Simulation summary

r²SCAN+rVV10 gives NbPS [Immm] an E_f of -1.00 eV/atom.
r²SCAN+rVV10 gives PbBi3Te6 [R-3m] an E_f of -0.25 eV/atom.
r²SCAN+rVV10 gives CsLiHfTe3 [Cmcm] an E_f of -1.16 eV/atom.
r²SCAN+rVV10 gives Li11Hg4Sn4SbTe20 [I-4] an E_f of -0.55 eV/atom.
r²SCAN+U predicts that cobalt oxyfluoride [Pmn21] has an E_f of -1.60 eV/atom.
r²SCAN predicts that TiTa2Au2C2 [R-3m] has an E_f of -0.59 eV/atom.
r²SCAN+U predicts that Mn15O16 [P4/mmm] has an E_f of -1.98 eV/atom.
r²SCAN+rVV10 predicts that PdRhTe2 [P-3m1] has an E_f of -0.37 eV/atom.
r²SCAN predicts that PrMgCo4 [F-43m] has an E_f of 0.07 eV/atom.
r²SCAN predicts that K2NiF4-type Ba2RuO4 [I4/mmm] has an E_f of -2.30 eV/atom.
r²SCAN predicts that La5Ni3Ga2Si3BrF [R3m] has an E_f of -1.21 eV/atom.
r²SCAN+rVV10 gives BaSb2As [C2] an E_f of -0.72 eV/atom.
vdW-DF-cx gives bismuth disulfide [Cmc21] an E_f of -0.34 eV/atom.
r²SCANh predicts that Sr4La2Bi2Mg3NiTa2Sb2O24 [P-1] has an E_f of -2.72 eV/atom.
r²SCAN gives ordered Mg0.5Zn0.5Ga2Te4 [P-4] an E_f of -0.53 eV/atom.
r²SCAN gives MnPdSb4 [P2/m] an E_f of -0.22 eV/atom.
r²SCAN predicts that K2Na12Li [P42/mnm] has an E_f of 0.03 eV/atom.
r²SCAN predicts that Ti4Au6N3 [R-3m] has an E_f of -0.99 eV/atom.
r²SCAN+rVV10 gives NiRhAl2 [P4/mmm] an E_f of -0.89 eV/atom.
r²SCAN gives Na2CoCuAl4Si2 [I4/mmm] an E_f of -0.18 eV/atom.
r²SCAN predicts that La3CuAl2O9 [P-3c1] has an E_f of -3.13 eV/atom.
r²SCAN predicts that NaAlSe2 [I-42d] has an E_f of -1.23 eV/atom.
r²SCAN gives Ba2La8Al2Bi2O3 [I4/mmm] an E_f of -1.54 eV/atom.
r²SCAN gives InAlP2 [Pmc21] an E_f of -0.55 eV/atom.
r²SCAN predicts that La3CmW6O24 [P1] has an E_f of -2.85 eV/atom.
r²SCAN gives SrCa2O3 [C2/m] an E_f of -3.12 eV/atom.
r²SCAN gives LiSr2Zn2GaN4 [C2/m] an E_f of -0.56 eV/atom.
r²SCAN predicts that Mg2Pt13Ag5 [C2/m] has an E_f of -0.25 eV/atom.
optB86b-vdW gives gallium monochloride [Cmcm] an E_f of -0.88 eV/atom.
r²SCANh gives Rb4La4Ta6ReSbO28 [P1] an E_f of -2.96 eV/atom.
HSE predicts that CrNbO4 [I41md] has an E_f of -2.59 eV/atom.
r²SCAN predicts that Ba3YIn2O4 [P-42m] has an E_f of -2.43 eV/atom.